revPBE gives a nanosheet of BSb (strained +2.4% along both in-plane axes) an electron affinity (EA) of 3.95 eV. DFT (LDA) predicts that a nanosheet of Hg6Si2O7 has an electron affinity (EA) of 2.87 eV. r2SCAN+rVV10 gives a nanosheet of ordered Sn0.5Ge0.5Se an electron affinity (EA) of 3.93 eV. DFT (PBEsol) gives a sheet of WSSe an electron affinity (EA) of 3.67 eV.